AlN(0001) with 3/4 ML of F (1 ML = one per top-layer Al atom), C atom (bonded to 3 H and In; C-In 2.14 Å) of intact adsorbed InMe3, θ = 1.00 nm⁻² / r²SCAN ΔSCF on r²SCAN+rVV10 geometries (remark: not checked against measurements; the slab has an unscreened polarization field; partly dissociated, with a bond stretched by over 18%; at best metastable, as a reacted form is lower; a bond of the surface opens) / C 1s core-level shift relative to C bonded to 3 H and In in gas-phase InMe3: 1.45 eV / initial-state effect on the C 1s CLBE shift, referenced to C bonded to 3 H and In in InMe3 vapor: 2.83 eV / core-hole screening contribution to the carbon 1s shift relative to C bonded to 3 H and In in gaseous InMe3: -1.38 eV
α-cristobalite SiO2(101) with 4.9 single silanols per nm², C atom (in C6H17HfN2O; bonded to 3 H and N; 3.9 Å above the adsorbate-free surface's top heavy atom) of the adsorbed product of the step O-Hf(NEtMe)3* + H2O → O-Hf(NEtMe)2(OH)* + HNEtMe (earlier: Hf(NEtMe)4 binds at O-H and loses NEtMe as HNEtMe), coverage 0.61 per nm² / r²SCAN ΔSCF on r²SCAN+rVV10 geometries (remark: not checked against measurements; the product may have lower forms) / core-level C 1s binding-energy shift relative to C bonded to 3 H and N in gaseous Hf(NEtMe)4, a mean over 4 such atoms: -0.16 eV / C 1s ΔEi, initial-state part, relative to C bonded to 3 H and N in gaseous Hf(NEtMe)4, averaged over 4 such atoms: 0.17 eV / final-state part of the C 1s binding-energy shift vs. the mean of 4 C atoms bonded to 3 H and N in gas-phase Hf(NEtMe)4: -0.33 eV
bare monoclinic-phase HfO2 (-111) substrate, C atom (bonded to H, N and 2 C; one of 2 alike) of intact adsorbed SiH3(NiPr2), θ = 0.76 nm⁻² / HSE06 ΔSCF on r²SCAN+rVV10 geometries (remark: not checked against measurements; at best metastable, as a reacted form is lower) / core-level C 1s binding-energy shift (relative to C bonded to H, N and 2 C in gaseous SiH3(NiPr2)): -0.72 eV
bare Ir(111), C atom (in CO; bonded to O, and to Ir of the surface) of the adsorbed product of the step Ni(CO)4 → Ni(CO)3* + CO*, coverage 0.98 per nm² / r²SCAN ΔSCF on r²SCAN+rVV10 geometries (remark: not checked against measurements; the product may have lower forms) / C 1s BE shift (adsorbate-free surface WF added, ref. C bound to O and Ni in Ni(CO)4 gas): -2.34 eV / initial-state part of the C 1s shift (relative to C bonded to O and Ni in gaseous Ni(CO)4, after adding the adsorbate-free surface's work function): 0.63 eV / final-state (screening) part of the C 1s shift (relative to C bonded to O and Ni in gaseous Ni(CO)4, after adding the adsorbate-free surface's work function): -2.97 eV
hydroxyl-terminated α-Al2O3(0001) at a bridging OH coverage of 15.3 nm⁻², C atom (in a molecule with no bond to the surface; bonded to 3 H and C) of intact adsorbed BuPO3H2, θ = 0.73 nm⁻² / PBEsol ΔSCF on r²SCAN+rVV10 geometries (remark: not checked against measurements) / core-level C 1s binding-energy shift (relative to C bonded to 3 H and C in gaseous BuPO3H2): -0.85 eV
β-Si3N4(0001):F,NH (6.0 and 6.0 nm⁻²), C atom (in C2H5; bonded to 3 H and C) of reacted AlEt3 (split into C4H10AlF (with F from the slab, on F) and C2H5 (on Si)), θ = 0.67 nm⁻² / r²SCAN ΔSCF on r²SCAN+rVV10 geometries (remark: not checked against measurements; other products may be lower) / C 1s core-level shift with respect to C bound to 3 H and one C in gas-phase triethylaluminum: -0.12 eV / C 1s initial-state shift with respect to C bound to 3 H and C in the gas-phase AlEt3 molecule: 0.98 eV / screening contribution to the C 1s CLS with respect to C bonded to 3 H and C in AlEt3(g): -1.10 eV
bare Mo(110) slab, C atom (in C4H11NSi; bonded to 2 H and C, and to 3 Mo of the surface) of reacted SiH3(NEt2) (split into C4H11NSi (on Mo) and 2 × H (on Mo)), θ = 0.89 nm⁻² / PBEsol ΔSCF on r²SCAN+rVV10 geometries (remark: not checked against measurements; other products may be lower) / core-level C 1s binding-energy shift (relative to C bonded to 3 H and C in gaseous SiH3(NEt2), after adding the adsorbate-free surface's work function): -1.13 eV
OH-covered 4H-SiC (0001) face (one OH per topmost silicon atom), C atom (bonded to 3 H and C; one of 2 alike) of intact adsorbed AlMe2(OiPr), θ = 1.02 nm⁻² / PBEsol ΔSCF on r²SCAN+rVV10 geometries (remark: not checked against measurements; an idealized termination) / C 1s core-level shift (CLS) referenced to the C atom with 3 H and one C as neighbors in an isolated AlMe2(OiPr) molecule: -0.86 eV